{"formula": "monoclinic Ti4GaGe3Sb3Te", "sg": "Pm", "xc": "DFT-r2SCAN", "magnetic moment [μB/atom]": 0.00}
{"formula": "3R-NbSe2", "sg": "R3m", "xc": "r²SCAN+rVV10", "remark": "the magnetic order is undecided", "magnetic moment [μB/atom]": 0.30}
{"formula": "Ti5Ge2Ta2N10", "sg": "P-3m1", "xc": "DFT-r2SCAN", "magnetic moment [μB/atom]": 0.00}
{"formula": "Cu2Pd8GaRh2Te20Cl3", "sg": "P-3m1", "xc": "r²SCAN+rVV10", "magnetic moment [μB/atom]": 0.00}
{"formula": "La2Ni3", "sg": "R-3m", "xc": "DFT-r2SCAN", "magnetic moment [μB/atom]": 0.34}
{"formula": "rhombohedral CaZr2O2", "sg": "R-3m", "xc": "DFT-r2SCAN", "magnetic moment [μB/atom]": 0.00}
{"formula": "rhombohedral K3La4InSe8", "sg": "R-3m", "xc": "r²SCAN+rVV10", "magnetic moment [μB/atom]": 0.00}
{"formula": "orthorhombic ScNiAl2", "sg": "Cmcm", "xc": "r²SCAN+rVV10", "magnetic moment [μB/atom]": 0.00}
{"formula": "tetragonal Zr5H6S4", "sg": "I4/mmm", "xc": "DFT-r2SCAN", "magnetic moment [μB/atom]": 0.00}
{"formula": "cubic PdAl2", "sg": "Fm-3m", "xc": "DFT-r2SCAN", "magnetic moment [μB/atom]": 0.00}
{"formula": "tetragonal NaGaTe2", "sg": "I4/mcm", "xc": "DFT-r2SCAN", "magnetic moment [μB/atom]": 0.00}
{"formula": "SmRuGe", "sg": "Pnma", "xc": "DFT-r2SCAN", "remark": "4f moments left out", "magnetic moment [μB/atom]": 0.00}
{"formula": "Zr2PS2", "sg": "R-3m", "xc": "r²SCAN+rVV10", "magnetic moment [μB/atom]": 0.00}
{"formula": "monoclinic Cs2HfTe3", "sg": "P21/c", "xc": "r²SCAN+rVV10", "magnetic moment [μB/atom]": 0.00}
{"formula": "trigonal calcium thioaluminate", "sg": "P-3m1", "xc": "DFT-r2SCAN", "magnetic moment [μB/atom]": 0.00}
{"formula": "tetragonal La3RhTe2", "sg": "I4/mmm", "xc": "r²SCAN+rVV10", "magnetic moment [μB/atom]": 0.00}
{"formula": "KBiO3", "sg": "P-3c1", "xc": "DFT-HSE06", "magnetic moment [μB/atom]": 0.00}
{"formula": "trigonal RhAuGa3", "sg": "P3m1", "xc": "DFT-r2SCAN", "magnetic moment [μB/atom]": 0.00}
{"formula": "orthorhombic Ti21W2O48", "sg": "Amm2", "xc": "r²SCAN+U", "magnetic moment [μB/atom]": 0.00}
{"formula": "monoclinic MgTi8O6", "sg": "P2/m", "xc": "DFT-r2SCAN", "magnetic moment [μB/atom]": 0.00}
{"formula": "cubic In4AsP3", "sg": "P-43m", "xc": "HSE06+D3", "magnetic moment [μB/atom]": 0.00}
{"formula": "orthorhombic AgBeAuO4", "sg": "Cmme", "xc": "r²SCAN+rVV10", "magnetic moment [μB/atom]": 0.00}
{"formula": "BaAgZnAlTe4", "sg": "I-4", "xc": "r²SCAN+rVV10", "magnetic moment [μB/atom]": 0.00}
{"formula": "orthorhombic K3Sr16Sm5As2S22", "sg": "Immm", "xc": "r²SCAN+rVV10", "remark": "4f moments left out", "magnetic moment [μB/atom]": 0.00}
{"formula": "monoclinic BiAsSe3", "sg": "P21/c", "xc": "r²SCAN+D4", "magnetic moment [μB/atom]": 0.00}
{"formula": "stannite-type Cu2HgGeS4", "xc": "r²SCANh", "magnetic moment [μB/atom]": 0.00}
{"formula": "CsC2As", "sg": "Cmcm", "xc": "DFT-r2SCAN", "magnetic moment [μB/atom]": 0.00}
{"formula": "hexagonal Hf4Tl3C2", "sg": "P-6m2", "xc": "DFT-r2SCAN", "magnetic moment [μB/atom]": 0.00}
{"formula": "K2Si4O9", "sg": "P-1", "xc": "DFT-r2SCAN", "magnetic moment [μB/atom]": 0.00}
{"formula": "hexagonal Ti2CN", "sg": "P63/mmc", "xc": "DFT-r2SCAN", "magnetic moment [μB/atom]": 0.00}
{"formula": "monoclinic GdCu8Cd3GaGe3Te4Se12", "sg": "Cm", "xc": "r²SCANh", "magnetic moment [μB/atom]": 0.22}
{"formula": "rhombohedral Ta2NbB6", "sg": "R-3m", "xc": "DFT-r2SCAN", "magnetic moment [μB/atom]": 0.00}